Simulation summary

Task: estimate the LAK on r2SCAN geometries result for a Zn atom (bonded to 4 O; 2.88 Å from the defect) at an O vacancy (charge +2; the missing O was bonded to 1 In, 2 Ga and 1 Zn; nearest metals Ga at 2.3 Å, In at 2.4 Å, Ga at 2.5 Å, Ga at 2.8 Å and Zn at 2.9 Å) in amorphous InGaZnO4 (remark: such values missed their lab check; a learned potential made the glass).
Answer: C_Q(⁶⁷Zn) 34.4 MHz

Task: estimate the DFT-r2SCAN result for a Zn atom (bonded to 5 O; 2.42 Å from the defect) at interstitial H (charge -1; as a hydroxyl; nearest metals Zn at 2.2 Å, Zn at 2.4 Å, Zn at 2.4 Å, Ga at 2.6 Å and In at 2.9 Å) in a-In–Ga–Zn–O with cation ratio In:Ga:Zn = 1:1:4 (remark: such values missed their lab check; a learned potential made the glass; it may ionize in a larger cell; metals trap two of the electrons, and in HSE06 such forms are almost never as stable as charge +1; the sign means little, as η is near 1).
Answer: C_Q(⁶⁷Zn) 14.9 MHz and electric field gradient asymmetry parameter 0.96

Task: estimate the DFT-r2SCAN result for a Zn atom (bonded to 4 O; 2.49 Å from the defect) at interstitial H (charge +1; as a hydroxyl; nearest metals Zn at 2.5 Å, Zn at 2.5 Å, Zn at 2.5 Å, In at 2.6 Å and In at 2.7 Å) in amorphous In-Ga-Zn oxide (In:Ga:Zn = 2:1:2) (remark: such values missed their lab check; a learned potential made the glass; the structure isn't a minimum in HSE06).
Answer: C_Q(⁶⁷Zn) -10.8 MHz and electric field gradient asymmetry parameter 0.71

Task: estimate the HSE06 on r2SCAN geometries result for a Zn atom (bonded to 4 O at 1.87 to 2.10 Å) in amorphous In-Zn oxide (In:Zn = 1:3) (defect-free, quenched sample 2) (remark: such values missed their lab check; a learned potential made the glass).
Answer: C_Q(⁶⁷Zn) -27.6 MHz